DFT results

N on O's site in HfSiO4 in I41/amd was studied in DD-RSH-CAM, where its nearest-neighbour N–Si distance, charge state -1 equals 1.65 Å and its Δr(N) from the lattice site, q = -1 equals 0.05 Å.